| crystal | system | theory | remark | barrier to migrate 10 Å from its lowest site [eV] |
|---|---|---|---|---|
| Ag interstitial in a-Al3O3N | 0 charge state, average over supercells | PBEsol on r2SCAN geometries | not checked against measurements; a learned potential made the glass | 2.10 |
| an extra Co atom in amorphous Na2Si2O5 | charge +2, mean over cells | HSE06 on r2SCAN geometries | not checked against measurements; a learned potential made the glass; a lower path may be missing | 2.11 |
| single Ir interstitial in H-free a-SiOC containing 9% C | +1 charge state, average over supercells | r2SCAN+rVV10 on r2SCAN geometries | not checked against measurements; the glass is a bond-switching model | 3.99 |
| Ru interstitial in a-TeO2 | 0 charge state, average over supercells | DD-PBE0 on r2SCAN geometries | not checked against measurements; a learned potential made the glass; a lower path may be missing | 3.08 |
| Ti interstitial in a-Si3N4 | +1 charge state, average over supercells | r2SCAN meta-GGA | not checked against measurements; a learned potential made the glass; the guest binds to a flaw of the glass in some cells; a lower path may be missing | 4.00 |
| Ni interstitial in a-In2O3 | +3 charge state, average over supercells | r2SCAN meta-GGA | not checked against measurements; a learned potential made the glass; a lower path may be missing | 2.76 |
| one additional Ir atom in an amorphous borosilicate network with four B atoms per 15 Si atoms | 0 charge state, average over supercells | HSE06 on r2SCAN geometries | not checked against measurements; the glass is a bond-switching model | 1.86 |
| Mg interstitial in a-Si4O5N2 | 0 charge state, average over supercells | DD-PBE0 on r2SCAN geometries | not checked against measurements; a learned potential made the glass; a lower path may be missing | 2.70 |
| Mg interstitial in a-Y2O3 | +2 charge state, average over supercells | PBEsol on r2SCAN geometries | not checked against measurements; a learned potential made the glass | 3.19 |
| K interstitial in a-Ta3N5 | +1 charge state, average over supercells | HSE06 on r2SCAN geometries | not checked against measurements; a learned potential made the glass; a lower path may be missing; the glass settles at the lowest site, which raises the barrier | 5.91 |
| Sc_i in CDO (SiCOH), CH3/Si = 2/3 | +1 charge state, average over supercells | HSE06 on r2SCAN geometries | not checked against measurements; the glass is a bond-switching model; charge or spin leaves the guest in some cells; an electronic state is unsure; a saddle is unconfirmed; a lower path may be missing | 4.17 |
| Ni interstitial in a-Hf2Si2O5N2 | +1 charge state, average over supercells | r2SCAN meta-GGA | not checked against measurements; a learned potential made the glass | 1.92 |
| an extra Zn atom in amorphous Ga2O3 | charge +2, mean over cells | PBEsol on r2SCAN geometries | not checked against measurements; a learned potential made the glass | 2.50 |
| Ir interstitial in a-La2Si2O7 | 0 charge state, average over supercells | PBEsol on r2SCAN geometries | not checked against measurements; a learned potential made the glass | 2.40 |
| an extra Ba atom in amorphous La2O3 | charge +2, mean over cells | r2SCAN meta-GGA | not checked against measurements; a learned potential made the glass; the glass settles at the lowest site, which raises the barrier; a lower path may be missing | 4.13 |
| interstitial Ag atom in normal-density a-SiO2 generated by bond switching | +1 charge state, average over supercells | DD-PBE0 on r2SCAN geometries | not checked against measurements; the glass is a bond-switching model | 0.48 |
| Ir interstitial in a-Nb2O5 | +1 charge state, average over supercells | DD-PBE0 on r2SCAN geometries | not checked against measurements; a learned potential made the glass | 2.36 |
| W interstitial in a-LaAlO3 | +4 charge state, average over supercells | PBEsol on r2SCAN geometries | not checked against measurements; a learned potential made the glass; a lower path may be missing | 3.17 |
| Pt interstitial in a-Si2N2O | 0 charge state, average over supercells | r2SCAN meta-GGA | not checked against measurements; a learned potential made the glass; the guest binds to a flaw of the glass in some cells | 3.13 |
| an extra Cr atom in hydrogenated amorphous silicon carbonitride (SiCN:H) with 39% H | charge 0, mean over cells | r2SCAN meta-GGA | not checked against measurements; the glass is a bond-switching model; a lower path may be missing; a saddle is unconfirmed | 2.57 |
| an extra Mn atom in amorphous HfSiO4 | charge +2, mean over cells | r2SCAN+rVV10 on r2SCAN geometries | not checked against measurements; a learned potential made the glass | 1.75 |
| additional Rh atom in phosphosilicate glass (PSG) containing one P atom for every eight Si atoms | +1 charge state, average over supercells | DD-PBE0 on r2SCAN geometries | not checked against measurements; the glass is a bond-switching model | 1.32 |
| extra Sc atom in organosilicate glass (SiCOH) with one methyl group to three Si | +1 charge state, average over supercells | HSE06 on r2SCAN geometries | not checked against measurements; the glass is a bond-switching model; a saddle is unconfirmed; an electronic state is unsure | 2.88 |
| an extra Ga atom in amorphous ZrO2 | charge +3, mean over cells | r2SCAN meta-GGA | not checked against measurements; a learned potential made the glass | 3.62 |